Simulation summary

Calculations on SiF4 adsorbed on Si-terminated TaSi2(10-12) with rev-vdW-DF2 yield a max. F-Si bond length (adsorbate) of 1.58 Å.